Compound	Space group	System	Method	Surface energy [J/m2]
MnTcN	P63mc	(0001) surface	r2SCAN meta-GGA	2.14